{"compound": "LaRu2FeO6", "space_group": "R3", "system": "-2.4% biaxial strain in the (0001) plane", "method": "SevenNet-l3i5 (machine-learned potential)", "cell volume per atom [Å3/atom]": 12}